Computed values

gas-phase ReO2F2 fragmenting into ReOF2 and atomic oxygen was studied in PBE0-D3(BJ)//ωB97X-D3(BJ) (remark: not checked against measurements), where its ΔE_diss(0 K) equals 5.64 eV. Within PBE0-D3(BJ)//ωB97X-D3(BJ), the gas-phase dissociation HfCl4(py) → HfCl4 + pyridine (py: pyridine) (remark: not checked against measurements) is found to have a ΔE_diss(0 K) of 0.99 eV.